Q: What does r2SCAN give for B2 LuRh?
A: The states at the Fermi level per eV per atom of its element (Lu 5d) is 0.24, the states at the Fermi level per eV per atom of its element (Lu 4f) is 0.001 and the states at the Fermi level per eV per atom of its element (Rh 4d) is 0.30.

Q: What does r2SCAN+U give for Ce2Mn2O7Ra (I4/mmm)?
A: The states at the Fermi level per eV per atom of its element (Ra 6d) is 0.006, the states at the Fermi level per eV per atom of its element (Ce 5d) is 0.025, the states at the Fermi level per eV per atom of its element (Ce 4f) is 1.02, the states at the Fermi level per eV per atom of its element (Mn 3d) is 0.25 and the states at the Fermi level per eV per atom of its element (O 2p) is 0.083.

Task: estimate the r2SCAN result for InMg8Pt2 (C2/m).
Answer: states at the Fermi level per eV per atom of its element (Pt 5d) 0.091, states at the Fermi level per eV per atom of its element (In 5s) 0.060 and states at the Fermi level per eV per atom of its element (In 5p) 0.60

Task: estimate the r2SCAN result for AsBa2Pt6Sn (C2/m).
Answer: states at the Fermi level per eV per atom of its element (Ba 5d) 0.17, states at the Fermi level per eV per atom of its element (Pt 5d) 0.24, states at the Fermi level per eV per atom of its element (Sn 5s) 0.021, states at the Fermi level per eV per atom of its element (Sn 5p) 0.35, states at the Fermi level per eV per atom of its element (As 4s) 0.045 and states at the Fermi level per eV per atom of its element (As 4p) 0.34

Q: What does r2SCAN give for Ge2Ni6Si (P-62m)?
A: The states at the Fermi level per eV per atom of its element (Ni 3d) is 0.25, the states at the Fermi level per eV per atom of its element (Ge 4s) is 0.039, the states at the Fermi level per eV per atom of its element (Ge 4p) is 0.19 and the states at the Fermi level per eV per atom of its element (Si 3p) is 0.17.

Task: estimate the r2SCAN+rVV10 result for PdTe2 (Pnnm).
Answer: states at the Fermi level per eV per atom of its element (Pd 4d) 0.39, states at the Fermi level per eV per atom of its element (Te 5s) 0.030 and states at the Fermi level per eV per atom of its element (Te 5p) 0.46

Task: estimate the r2SCAN result for YNi4In8 (I4/mmm).
Answer: states at the Fermi level per eV per atom of its element (Y 4d) 0.65, states at the Fermi level per eV per atom of its element (Ni 3d) 0.55, states at the Fermi level per eV per atom of its element (In 5s) 0.046 and states at the Fermi level per eV per atom of its element (In 5p) 0.18

Q: What does r2SCAN+rVV10 give for Ag2AlBa6 (Fmmm)?
A: The states at the Fermi level per eV per atom of its element (Ba 5d) is 0.93, the states at the Fermi level per eV per atom of its element (Ag 4d) is 0.038 and the states at the Fermi level per eV per atom of its element (Al 3p) is 0.78.

Q: What does r2SCAN give for NiTi2S4 (Cm)?
A: The states at the Fermi level per eV per atom of its element (Ni 3d) is 0.11, the states at the Fermi level per eV per atom of its element (Ti 3d) is 0.15 and the states at the Fermi level per eV per atom of its element (S 3p) is 0.023.

Q: What does r2SCAN give for ScMnFeC2 (I-4m2)?
A: The states at the Fermi level per eV per atom of its element (Sc 3d) is 0.41, the states at the Fermi level per eV per atom of its element (Mn 3d) is 0.46, the states at the Fermi level per eV per atom of its element (Fe 3d) is 0.50 and the states at the Fermi level per eV per atom of its element (C 2p) is 0.10.

Task: estimate the r2SCAN result for NbW3Mo2 (Imma).
Answer: states at the Fermi level per eV per atom of its element (Nb 4d) 0.36, states at the Fermi level per eV per atom of its element (W 5d) 0.31 and states at the Fermi level per eV per atom of its element (Mo 4d) 0.33

Task: estimate the r2SCAN result for Sc8FeBi2 (Immm).
Answer: states at the Fermi level per eV per atom of its element (Sc 3d) 0.84, states at the Fermi level per eV per atom of its element (Fe 3d) 0.37, states at the Fermi level per eV per atom of its element (Bi 6s) 0.009 and states at the Fermi level per eV per atom of its element (Bi 6p) 0.097

Q: What does r2SCAN give for CaPd2Al2 (I4/mmm)?
A: The states at the Fermi level per eV per atom of its element (Ca 3d) is 0.38, the states at the Fermi level per eV per atom of its element (Pd 4d) is 0.18 and the states at the Fermi level per eV per atom of its element (Al 3p) is 0.44.

Q: What does r2SCAN give for Y2AgGa3 (Fmmm)?
A: The states at the Fermi level per eV per atom of its element (Y 4d) is 0.86, the states at the Fermi level per eV per atom of its element (Ag 4d) is 0.082, the states at the Fermi level per eV per atom of its element (Ga 4s) is 0.012 and the states at the Fermi level per eV per atom of its element (Ga 4p) is 0.29.

Q: What does r2SCAN give for As2NbSi2Ta (P4mm)?
A: The states at the Fermi level per eV per atom of its element (Ta 5d) is 0.35, the states at the Fermi level per eV per atom of its element (Nb 4d) is 0.42, the states at the Fermi level per eV per atom of its element (Si 3p) is 0.054, the states at the Fermi level per eV per atom of its element (As 4s) is 0.022 and the states at the Fermi level per eV per atom of its element (As 4p) is 0.14.

Q: What does r2SCAN+rVV10 give for K2NpS6Zr2 (C2/m)?
A: The states at the Fermi level per eV per atom of its element (Np 6d) is 0.64, the states at the Fermi level per eV per atom of its element (Np 5f) is 0.13, the states at the Fermi level per eV per atom of its element (Zr 4d) is 1.25 and the states at the Fermi level per eV per atom of its element (S 3p) is 0.11.

Q: What does r2SCAN give for FePd2Ti (P4/mmm)?
A: The states at the Fermi level per eV per atom of its element (Ti 3d) is 0.74, the states at the Fermi level per eV per atom of its element (Fe 3d) is 0.64 and the states at the Fermi level per eV per atom of its element (Pd 4d) is 0.19.

Task: estimate the r2SCAN+rVV10 result for As5La8Sn (I-4).
Answer: states at the Fermi level per eV per atom of its element (La 5d) 1.14, states at the Fermi level per eV per atom of its element (La 4f) 0.11, states at the Fermi level per eV per atom of its element (Sn 5s) 0.011, states at the Fermi level per eV per atom of its element (Sn 5p) 0.22, states at the Fermi level per eV per atom of its element (As 4s) 0.007 and states at the Fermi level per eV per atom of its element (As 4p) 0.11

Q: What does r2SCAN give for Co3Ir2Pt2 (C2/m)?
A: The states at the Fermi level per eV per atom of its element (Co 3d) is 1.00, the states at the Fermi level per eV per atom of its element (Ir 5d) is 0.89 and the states at the Fermi level per eV per atom of its element (Pt 5d) is 0.42.

Task: estimate the r2SCAN result for NiRhV2 (P4/mmm).
Answer: states at the Fermi level per eV per atom of its element (V 3d) 1.22, states at the Fermi level per eV per atom of its element (Ni 3d) 0.48 and states at the Fermi level per eV per atom of its element (Rh 4d) 0.34

Q: What does r2SCAN give for Pt3RhTa4 (C2/m)?
A: The states at the Fermi level per eV per atom of its element (Ta 5d) is 0.74, the states at the Fermi level per eV per atom of its element (Rh 4d) is 0.34 and the states at the Fermi level per eV per atom of its element (Pt 5d) is 0.23.

Q: What does r2SCAN give for CrGaZn2 (P4/mmm)?
A: The states at the Fermi level per eV per atom of its element (Cr 3d) is 0.51, the states at the Fermi level per eV per atom of its element (Zn 3d) is 0.009, the states at the Fermi level per eV per atom of its element (Ga 4s) is 0.013 and the states at the Fermi level per eV per atom of its element (Ga 4p) is 0.23.

Q: What does r2SCAN give for CaGe2PtSi (I4mm)?
A: The states at the Fermi level per eV per atom of its element (Ca 3d) is 0.15, the states at the Fermi level per eV per atom of its element (Pt 5d) is 0.20, the states at the Fermi level per eV per atom of its element (Ge 4s) is 0.048, the states at the Fermi level per eV per atom of its element (Ge 4p) is 0.30 and the states at the Fermi level per eV per atom of its element (Si 3p) is 0.29.

Q: What does r2SCAN give for CoSbZn (F-43m)?
A: The states at the Fermi level per eV per atom of its element (Co 3d) is 1.25, the states at the Fermi level per eV per atom of its element (Zn 3d) is 0.020, the states at the Fermi level per eV per atom of its element (Sb 5s) is 0.042 and the states at the Fermi level per eV per atom of its element (Sb 5p) is 0.46.

Q: What does r2SCAN+rVV10 give for Cl4La8P3Si (R-3m)?
A: The states at the Fermi level per eV per atom of its element (La 5d) is 0.76, the states at the Fermi level per eV per atom of its element (La 4f) is 0.13, the states at the Fermi level per eV per atom of its element (Si 3p) is 0.10, the states at the Fermi level per eV per atom of its element (P 3p) is 0.047 and the states at the Fermi level per eV per atom of its element (Cl 3p) is 0.045.

Q: What does r2SCAN give for Ni2CoTe4 (Imma)?
A: The states at the Fermi level per eV per atom of its element (Ni 3d) is 0.43, the states at the Fermi level per eV per atom of its element (Co 3d) is 0.37, the states at the Fermi level per eV per atom of its element (Te 5s) is 0.015 and the states at the Fermi level per eV per atom of its element (Te 5p) is 0.34.

Q: What does r2SCAN give for CaCo9Sc2 (R-3m)?
A: The states at the Fermi level per eV per atom of its element (Ca 3d) is 0.22, the states at the Fermi level per eV per atom of its element (Sc 3d) is 0.47 and the states at the Fermi level per eV per atom of its element (Co 3d) is 0.84.

Q: What does r2SCAN give for AlGeHf2 (P2_1/m)?
A: The states at the Fermi level per eV per atom of its element (Hf 5d) is 0.74, the states at the Fermi level per eV per atom of its element (Al 3p) is 0.12, the states at the Fermi level per eV per atom of its element (Ge 4s) is 0.005 and the states at the Fermi level per eV per atom of its element (Ge 4p) is 0.066.

Task: estimate the r2SCAN+rVV10 result for As3BiGa4 (Amm2).
Answer: states at the Fermi level per eV per atom of its element (Ga 4s) 0.003, states at the Fermi level per eV per atom of its element (Ga 4p) 0.004, states at the Fermi level per eV per atom of its element (Bi 6s) 0.00, states at the Fermi level per eV per atom of its element (Bi 6p) 0.025, states at the Fermi level per eV per atom of its element (As 4s) 0.002 and states at the Fermi level per eV per atom of its element (As 4p) 0.006

Q: What does r2SCAN give for Pa2Si3Zn (P-6m2)?
A: The states at the Fermi level per eV per atom of its element (Pa 6d) is 0.48, the states at the Fermi level per eV per atom of its element (Pa 5f) is 2.05, the states at the Fermi level per eV per atom of its element (Zn 3d) is 0.027 and the states at the Fermi level per eV per atom of its element (Si 3p) is 0.17.

Q: What does r2SCAN give for Cu4Sb2Sr (P4_2/mnm)?
A: The states at the Fermi level per eV per atom of its element (Sr 4d) is 0.19, the states at the Fermi level per eV per atom of its element (Cu 3d) is 0.10, the states at the Fermi level per eV per atom of its element (Sb 5s) is 0.052 and the states at the Fermi level per eV per atom of its element (Sb 5p) is 0.33.

Q: What does r2SCAN give for FeMo3Nb6 (P2_1/m)?
A: The states at the Fermi level per eV per atom of its element (Nb 4d) is 0.58, the states at the Fermi level per eV per atom of its element (Mo 4d) is 0.57 and the states at the Fermi level per eV per atom of its element (Fe 3d) is 0.76.